Compound, Space group, Theory, Remark, Harmonic average of the effective mass of holes over crystal directions [m₀]
SnPb2Se2Te, #156, rev-vdW-DF2, doubtful: the gap is so narrow that the bands may be inverted, 0.090